Simulation summary

When HgGa2Po4 in I-4 is calculated with r2SCAN+rVV10, the occupation n_5d per Hg atom is 10, the DOS-weighted average of E − E_VBM over occupied Hg 5d states is -7.06 eV, the occupation n_4s per Ga atom is 1.2, the DOS-weighted average of E − E_VBM over occupied Ga 4s states is -6.51 eV, the occupation n_4p per Ga atom is 1.9 and the DOS-weighted average of E − E_VBM over occupied Ga 4p states is -4.24 eV.
We ran r2SCAN on La5PtAg2 in Pbam and found that its volume is 30.0 A^3/atom.